Computed values

Compound, Symmetry, Theory, Remark, Excess enthalpy over a mechanical mixture of Amm2 AuMg3Zn2 and Amm2 CuMg3Zn2 [meV/atom]
CuAuMg6Zn4, "Imm2, No. 44", SOGGA, doubtful: the cell and its end members may not have kept one structure, 3.890